Simulation summary

| Compound | Case | Functional | Remark | ΔE relative to on-surface H [eV] |
|---|---|---|---|---|
| subsurface interstitial H under the Si-terminated Mo3Si(110) surface | the most weakly bound atom of an adsorbed layer of 10.3 H atoms/nm² (7 per cell), with the others left on the surface, most stable site up to 2.15 Å deep | rev-vdW-DF2 | this method missed its lab check on pure metals | 0.62 |
| subsurface interstitial H under the Si/Ti-terminated C54-TiSi2(131) surface | axes a < b < c, the most weakly bound atom of an adsorbed layer of 9.5 H atoms/nm² (7 per cell), with the others left on the surface, most stable site up to 2.15 Å deep | rev-vdW-DF2 | this method missed its lab check on pure metals | 0.68 |